Formula	Symmetry	Theory	Remark	Result
InMo3Se3	P6_3/m, #176	r²SCAN	metallic, and in good metals electrons carry most of the heat	ratio of bulk modulus to shear modulus 1.96; longitudinal speed of sound 3.17 km/s; shear wave velocity 1.75 km/s; vm 1.95 km/s; Debye temperature TD 204 K; κph,min 0.46 W/mK
Ti2Nb8Mo	C2/m, #12	r²SCAN	-	Bader partial charge averaged over Ti sites 0.88 e; Bader partial charge averaged over Nb sites -0.13 e; Bader partial charge averaged over Mo sites -0.73 e